crystal  symmetry  theory  result
ordered Ta0.6875Nb0.3125  Pm  r2SCAN  states at the Fermi level 1.29 per eV per atom
ZrPdAl2  Cmcm  r2SCAN  colour CIELAB (L*) 78; colour CIELAB (a*) 1; colour CIELAB (b*) 5; colour CIELAB (C*) 5
CsKTe  P4/nmm  r2SCAN+rVV10 shifted to the HSE06 gap  onset of direct absorption at 1 per μm 3.03 eV; computed onset above band gap 0.18 eV; onset of direct absorption at 10 per μm 3.61 eV; direct absorption at 589 nm 0.00 per μm; efficiency of an ideal solar cell 0.5 μm thick by direct absorption 4.0 %
Tl4CrSe4  C2/m  r2SCAN+rVV10  site moments (Cr) 2.89 μB